Calculated properties

Pd2Au3AgIn3 [P-62m], at 5 GPa by vdW-DF3-opt1 => mean atomic volume 17 Å3/atom
molybdenum vanadium selenide (Mo₃VSe₈) [P6̄m2] by r²SCAN+rVV10 (remark: doubtful: the gap is so narrow that the bands may be crossed or inverted) => computed Eg 0.0 eV
mercury gallium fluoride (HgGaF₅) [Immm] by DFT (r2SCAN) => mean atomic volume 15 Å3/atom
intermetallic MoIr₇ [P6̄m2], lattice fixed to that of MoCo₇ by v2-sregTM (remark: doubtful) => mean density of states in a window of roughly ±0.2 eV centred on EF 0.645 states/eV per atom
Cs2TlBr3 [Immm] by DFT (PBEsol) => D_calc 4.626 g/cm^3, average nearest-neighbour interatomic distance 3.415 angstrom, lattice parameter a 4.916 angstrom, cell parameter along the b axis 6.995 angstrom, c 14.82 angstrom, Cs-site bond length averaged over the 6 nearest neighbours 3.548 angstrom
ordered KGeAs₀.₅Sb₀.₂₅P₀.₂₅ [Cm] by DFT (r2SCAN) => electron effective mass 0.13 m_e
InBAsSb [P4/mmm] by hybrid DFT (HSE06) => mean atomic volume 20 Å3/atom
AgCuHgGeS₄ [I4̄], uniaxial strain ε = -1% along [100] by DFT (r2SCAN) => strain energy 0.275 meV atom⁻¹, longitudinal stress in uniaxial tension (+) or compression (−) -0.406 GPa
B2 CoFe [Pm-3m], +1.6% uniaxial strain along [001] by rVV10 => mean density of states in a window of roughly ±0.2 eV centred on EF 0.814 states/eV per atom, average electron speed at the Fermi level 3.669 10⁵ m/s, spin polarization near the Fermi level -60.88 %, highest spin magnetic moment among all atomic sites 2.787 Bohr magnetons, MAE per atom (> 0 for easy axis) 0.025 meV atom⁻¹, MCA energy density (+ easy axis, − easy plane) 0.345 MJ/m³ [lab value: unstrained Fe0.5Co0.5 (alloy): magnetic anisotropy constant = -0.0068 MJ/m³ (293 K, K1); unstrained CoFe (Pm-3m): ordered moment = 2.9 μB (for Fe)]
manganese iron germanide (MnFeGe) [Pmmn], (001) biaxial strain, ε = +0.8% by hybrid DFT (HSE06) => computed Eg 0.0 eV
hafnium cobalt nickel silicide (Hf₃CoNi₂Si₃) [P3m1] by SevenNet-0 (machine-learned potential) => mean atomic volume 16 Å3/atom
lithium tantalum oxide (LiTaO₂) [P6₃/mmc] by DFT (PBEsol) => harmonic average of the effective mass of holes over crystal directions 0.644 m_e, arithmetic mean of the Voigt and Reuss shear moduli 115.3 GPa, Young's modulus E in the Hill approximation 282.9 GPa, second-order elastic constant C11 480.6 GPa, second-order elastic constant C12 119.3 GPa
yttrium gallium oxide (YGaO₃) [P4mm] by HSE06+D3 => computed Eg 4.7 eV
intermetallic TiNbCo₄Ag₂ [P4̄m2] by DFT (PBEsol) => net magnetic moment μ 0.1 μB/atom
intermetallic Pd₃AuZn [C2/c] by optPBE-vdW (remark: doubtful: it includes the strain energy of another functional's geometry) => E_f -0.3 eV/atom
ordered Hg₀.₂₅Zn₀.₇₅S₀.₂₅Te₀.₇₅ [R3m], (0001) biaxial strain, ε = -0.75% by PET-MAD-S 1.6 (machine-learned potential) => mean atomic volume 28 Å3/atom